DFT results

formula  space group  theory  mean atoms-in-molecules (AIM) basin volume for V [Å³]  mean atoms-in-molecules (AIM) basin volume for Si [Å³]  mean atoms-in-molecules (AIM) basin volume for C [Å³]
V6SiC4  Cmcm, #63  r2SCAN  8.6  17.6  10.6